Calculated properties

clean copper (100) surface, ordered monolayer of the carboxylic acid C5H10O2 (R-COOH → RCOO* + ½ H2, R = butyl), areal density 4.51 nm⁻², 2-molecule supercell; rev-vdW-DF2 (remark: not checked against measurements); grafting energy per molecule from the vapour onto the ungrafted surface (favourable when negative) -1.18 eV; reaction energy per unit area relative to the uncoated surface and gas-phase molecules (negative = favorable) -5.3 eV/nm²; work function of the bare surface 4.81 eV